Zr3SiGe2 in C2/c; PET-OMAD-S (machine-learned potential); incompressibility: 128 GPa
Sc2Ni2BiSb in R3m; PET-OMat-S (machine-learned potential); incompressibility: 96 GPa
KRb4AuO2Te in P4/mmm; PBEsol; incompressibility: 22 GPa
Co3RhSb8 in P1, #1; PET-OMat-S (machine-learned potential); incompressibility: 100 GPa
MgY4Te5 in I4/m, #87; PBEsol; incompressibility: 62 GPa
V7Co in I4/mmm, #139; PBEsol; incompressibility: 211 GPa
LaYNiCu in F-43m, #216; PET-OMat-S (machine-learned potential); incompressibility: 67 GPa
Be3HgTe3S in R3m, #160; MACE-MPA-0 (machine-learned potential); incompressibility: 60 GPa
PtPd4Ni4 in I4/mmm, #139; PBEsol; incompressibility: 217 GPa
Ta2CoSi2 in Immm, #71; PBEsol (remark: doubtful: it relaxed to a cell whose proportions differ from the given one's by over 8%); incompressibility: 238 GPa
SrMgAg2In2 in P-3m1, #164; PET-OMat-S (machine-learned potential); incompressibility: 41 GPa
AgSeF5 in Cc, #9; r²SCAN; incompressibility: 17 GPa